We ran VASP (PBEsol) on silver-doped CdTe with a dopant concentration of 10^20.7 cm⁻³, grown at 1000 °C and anion share 1 and found that its log₁₀(p/cm⁻³) is 20.35, its decimal logarithm of the solubility in atoms per cubic centimetre is 20.78 and its dopant supersaturation is -0.0176 eV.
When 4H-SiC, doped with 10^18.4 cm⁻³ Al, grown at 1650 °C with anion share 1 and 10^−1 bar of hydrogen is calculated with our DFT code (r2SCAN) (remark: hydrogen from H2 or its compound with the anion, whichever gives it the lower chemical potential), the log₁₀(p/cm⁻³) is 17.75, the log₁₀ of the charge carried by compensating defects in e per cm³ is 12.14 and the dopant supersaturation is -1.22 eV.
When antimony-doped ZnTe with a dopant concentration of 10^19 cm⁻³, grown at 1000 °C and anion share 0.1 is calculated with VASP (PBEsol), the log₁₀(p/cm⁻³) is 18.77, the log₁₀ of the charge carried by compensating defects in e per cm³ is 14.91, the decimal logarithm of the solubility in atoms per cubic centimetre is 20.02 and the dopant supersaturation is -0.539 eV.
When GaAs, doped with 10^19.62 cm⁻³ Be, grown at 725 °C with anion share 0.6 is calculated with VASP (PBEsol with hybrid band edges), the log₁₀(p/cm⁻³) is 19.62, the log₁₀ of the charge carried by compensating defects in e per cm³ is 17.04 and the dopant supersaturation is -0.151 eV.